| Compound | Symmetry | Method | Result |
|---|---|---|---|
| Sn5Au2Eu2 | No. 11 | r2SCAN | size of the spin moment per europium atom with spin-orbit interaction included 6.80 μ_B |
| BaKSbO4 | No. 107 | r2SCAN | modulus of rigidity 49.9 GPa; Young modulus 128 GPa; Poisson ratio 0.28; crystallographic density Dx 5.52 g/cm3; bulk modulus under hydrostatic loading 96.0 GPa; A^U 1.1 |